crystal  system  method  remark  mean anion shift relative to the cation sublattice [angstrom]  anion effective charge Z_eff averaged over its displacement [e]
wurtzite ZnO alloyed with Be at 25% of the cation sites  Zn36Be12O48 SQS (one configuration), (0001) film strained biaxially by -3%, homogeneous +P to -P or reverse switching through the layered hexagonal structure  r2SCAN+rVV10  -  1.350  -1.93
Y/V co-substituted Pca2₁ Hf0.5Zr0.5O2 (Y on 9.38% of cation sites, V on 9.38% of cation sites)  fully relaxed, one Hf13Zr13Y3V3O64 SQS, uniform switching through the tetragonal P4_2/nmc structure  r2SCAN+rVV10  the polar phase is strongly distorted  0.400  -1.96
Ti-alloyed polar Pca2₁ Hf0.25Zr0.75O2 with Ti on 6.25% of cation sites  zero stress, single Zr23Hf7Ti2O64 SQS cell, homogeneous polarization switching with polar and spacer layers interchanged  r2SCAN+rVV10  -  0.561  -1.97
polar Pca2₁ orthorhombic ZrO2  (101) orientation, +1% biaxial strain, uniform P reversal, polar ↔ spacer layer exchange  r2SCAN+rVV10  -  0.556  -1.96
Ba/Mo co-substituted Pca2₁ HfO2 (Ba on 3.12% of cation sites, Mo on 3.12% of cation sites)  unstressed, one Hf30BaMoO64 SQS, uniform polarization inversion, SA-type oxygen displacement across the cation planes, Pbcm structure on the path  r2SCAN+rVV10  -  0.698  -2.04
Al/P co-substituted Pca2₁ Hf0.5Zr0.5O2 (Al on 3.12% of cation sites, P on 3.12% of cation sites)  zero stress, single Hf15Zr15AlPO64 SQS cell, homogeneous polarization switching with polar and spacer layers interchanged  r2SCAN+rVV10  -  0.466  -1.98
polar orthorhombic (Pca21) ZrO2 with Sn on 6.25% of the cation sites  (111) film at -2% biaxial strain, one quasi-random Zr30Sn2O64 cell, uniform polarization reversal with the polar and spacer layers swapping roles  r2SCAN+rVV10  -  0.603  -1.97
Sr and Ge co-doped wurtzite GaN (8.33% and 8.33% of cation sites, respectively)  σ = 0, Ga40Sr4Ge4N48 SQS (one configuration), homogeneous P reversal, wurtzite → h-BN-like → inverted wurtzite  r2SCAN+rVV10  -  1.297  -2.98
wurtzite ZnO with Be on 8.33% of the cation sites  (0001) film at -3% biaxial strain, one quasi-random Zn44Be4O48 cell, uniform polarization reversal through the layered hexagonal structure  r2SCAN+rVV10  -  1.425  -1.93